Crystal & Space group & Case & Method & Result \\
\hline
HfTi₃As₂P₂ & P3m1 & C dopant on a P site (next to 6 Ti), sublattice concentration 1/8 & HSE12 & mean density of states in a window of roughly ±0.4 eV centred on EF 0.259 states/eV per atom \\
Cd₃HgS₂Te₂(112̄0) surface & P3m1 & 6.5 Å slab & r2SCAN+D3(BJ) & calculated E_gap 1.91 eV \\
Na4CdHgSn2Se8 & P-42m & - & DD-RSH-CAM & calculated E_gap 2.38 eV \\
1T-TiS2 & P-3m1 & W substituting for Ti, 1 in 9 & DFT-HSE06 & calculated energy gap between occupied and unoccupied states 0.000 eV \\